Computed values

* Zr at the coincidence-lattice interface between Rh(111) and Si-terminated 3C-SiC(111), one solute atom per 0.75 nm², with SiC strained 0.7% and 0.7% to fit a 4:3 surface-cell match at 30° rotation: RPBE (remark: the same calculation in r2SCAN missed its lab check; an idealized interface, with no sites tried inside the SiC; the conductor would break within itself first) change in ideal work of separation per segregant atom, Rice-Wang thermodynamic model, segregant on the Rh fracture surface (negative if embrittling) -0.11 eV
* Mo Σ7 (321)[$\bar{1}$11] symmetric tilt GB (bcc) containing Y, one solute per 0.93 nm² of boundary area: DFT (PBEsol) (remark: only its sign in r2SCAN was checked against measurements) free-surface minus interface segregation energy per solute atom (Rice-Wang, negative = embrittling), with the solute at its as-cleaved surface site -0.83 eV
* Ni at the Σ13 (31$\bar{4}$0)[0001] symmetric tilt grain boundary in hcp Ru, one solute per 0.83 nm² of boundary area: DFT (PBEsol) (remark: only its sign in r2SCAN was checked against measurements) Rice-Wang change in work of separation per solute atom, solute at its most stable site on either fracture surface (negative if embrittling) -0.36 eV
* Ti substituting for Mo at the coincidence interface of tetragonal MoSi2(110) with Ti-terminated TiN(111), one solute atom per 0.71 nm², with TiN strained 0.9% and 0.6% to fit a 4:9 surface-cell match at 0.1° rotation: r2SCAN meta-GGA (remark: this method missed its lab check; an idealized interface, with no sites tried inside the TiN; may not be fully relaxed; the conductor would break within itself first) Rice-Wang change in work of separation per solute atom, solute on the MoSi$_{2}$ fracture surface (negative if embrittling) -0.69 eV, W$_{sep}$(segregated) − W$_{sep}$(clean) per unit area, solute on the MoSi$_{2}$ fracture surface -0.16 J/m²